DFT results

* B1 YSe, neutral interstitial Y (Y(i)), 32 atoms per supercell: r²SCAN density of states N(E) averaged over approximately EF ± 0.4 eV 0.477 states/eV per atom
* La2YPt4Ga3 in C222: r²SCAN (remark: doubtful) density of states N(E) averaged over approximately EF ± 0.4 eV 0.617 states/eV per atom
* CaCu2Zn2 in I4/mmm, Ag substituting for Zn, 1 in 10: r²SCAN density of states N(E) averaged over approximately EF ± 0.4 eV 0.414 states/eV per atom
* IrAl3 in P63/mmc, substitutional In impurity at the Ir site (InIr), with 12.5% indium: HSE12s+SOC density of states N(E) averaged over approximately EF ± 0.4 eV 0.171 states/eV per atom
* BaMnFeP2 in I-4m2, substitutional S impurity at the P site (SP), on 1 of 10 sublattice sites: r²SCAN (remark: doubtful) density of states N(E) averaged over approximately EF ± 0.4 eV 0.473 states/eV per atom, spin polarization ratio near the Fermi energy 39.10 %, net spin magnetization integrated over the cell 5.648 μB, largest single-site spin moment (m_max) 3.710 μB
* NpTe in Pm-3m: GGA-PBEsol density of states N(E) averaged over approximately EF ± 0.4 eV 2.916 states/eV per atom, spin polarization ratio near the Fermi energy 88.95 %, largest single-site spin moment (m_max) 4.103 μB
* TiCuAl2 in Cm, substitutional W impurity at the Ti site (WTi), on 1 of 9 sublattice sites: HSE06 density of states N(E) averaged over approximately EF ± 0.4 eV 0.478 states/eV per atom
* BaAuIn3 in I4mm: GGA-PBEsol density of states N(E) averaged over approximately EF ± 0.4 eV 0.419 states/eV per atom
* TaSn2PtSe8 in Pm: r2SCAN+D3(BJ) density of states N(E) averaged over approximately EF ± 0.4 eV 0.216 states/eV per atom
* SrMnNiGe2 in I-4m2, neutral interstitial Sr (Sr(i)), 25 atoms per supercell: GGA-PBEsol density of states N(E) averaged over approximately EF ± 0.4 eV 0.602 states/eV per atom, spin polarization ratio near the Fermi energy -15.70 %, net spin magnetization integrated over the cell 12.55 μB, largest single-site spin moment (m_max) 2.684 μB
* Ag3AsO4 in P-43n, substitutional Fe impurity at the As site (FeAs), on 1 of 4 sublattice sites: GGA-PBEsol density of states N(E) averaged over approximately EF ± 0.4 eV 0.183 states/eV per atom, spin polarization ratio near the Fermi energy 23.88 %, net spin magnetization integrated over the cell 2.659 μB, largest single-site spin moment (m_max) 1.635 μB
* Co2AgAl2 in R3m, Ga substituting for Al (next to 3 Ag, 6 Al and 3 Co), 1 in 14: r2SCAN+rVV10 (remark: doubtful: the cells may be in different spin or electronic states, so their differences needn't come from the stated change) density of states N(E) averaged over approximately EF ± 0.4 eV 0.537 states/eV per atom, spin polarization ratio near the Fermi energy -38.37 %, net spin magnetization integrated over the cell 20.52 μB
* CrAl7 in Fm-3m, neutral Cr vacancy defect (VCr), 32 atoms per supercell: revTPSS density of states N(E) averaged over approximately EF ± 0.4 eV 0.446 states/eV per atom, spin polarization ratio near the Fermi energy -0.27 %, net spin magnetization integrated over the cell 8.487 μB, largest single-site spin moment (m_max) 2.780 μB
* Sc10Ge3Te3 in P-62m: HSE06 density of states N(E) averaged over approximately EF ± 0.4 eV 0.598 states/eV per atom
* HfTiSb in P4/nmm, neutral Hf on the Sb site (HfSb), 24 atoms per supercell: BLYP density of states N(E) averaged over approximately EF ± 0.4 eV 0.825 states/eV per atom
* Ti3NbCo8 in Cm, substitutional Ta impurity at the Ti site (TaTi) (next to 12 Co and 4 Ti), on 1 of 9 sublattice sites: BEEF-vdW (remark: doubtful: the cells may differ in a second way, such as a distortion that only some of them made, so their differences needn't come from the stated change) density of states N(E) averaged over approximately EF ± 0.4 eV 1.393 states/eV per atom
* Ti2RuNiGe2 in Pmn21: OFR2 density of states N(E) averaged over approximately EF ± 0.4 eV 0.663 states/eV per atom
* Sc3Ru2IrAl3 in P-62m, neutral Ru vacancy defect (VRu), 27 atoms per supercell: GGA-PBEsol density of states N(E) averaged over approximately EF ± 0.4 eV 0.656 states/eV per atom
* WTiO4 in Pmc21, F substituting for O (next to 2 W), 1 in 16: MS-PBEl (remark: doubtful: the average over energy may be far from the value at the Fermi level itself, and can even change the other way) density of states N(E) averaged over approximately EF ± 0.4 eV 0.329 states/eV per atom
* A15 Ta3Au in Pm-3n, V substituting for Au, 25% V: LDA density of states N(E) averaged over approximately EF ± 0.4 eV 0.817 states/eV per atom
* Ca3NiGa3 in P-1, substitutional Sc impurity at the Ca site (ScCa) (next to 6 Ga and 2 Ni), on 1 of 12 sublattice sites: r²SCAN density of states N(E) averaged over approximately EF ± 0.4 eV 0.609 states/eV per atom
* Cu2CdSnSe2Te2 in Fmm2, I substituting for Te, 1 in 8: r²SCAN (remark: doubtful: the average over energy may be far from the value at the Fermi level itself, and can even change the other way) density of states N(E) averaged over approximately EF ± 0.4 eV 0.150 states/eV per atom
* W2Ru5Ir in I4/mmm, substitutional Cu impurity at the Ir site (CuIr), on 1 of 4 sublattice sites: HSE06 density of states N(E) averaged over approximately EF ± 0.4 eV 0.586 states/eV per atom
* Ti8Cd2CuAg in Pmm2: LDA density of states N(E) averaged over approximately EF ± 0.4 eV 0.993 states/eV per atom